Computed values

Task: estimate the r²SCAN result for the (100) surface of InGaS3 (space group C2/m) (8.0 Å film).
Answer: ionization energy 7.1 eV

Q: What does PBEsol give for a nanosheet of CdH₂O₂?
A: The calculated maximum bandgap in the neighbourhood of the Fermi energy is 2.216 eV and the calculated HOMO-LUMO gap is 2.216 eV.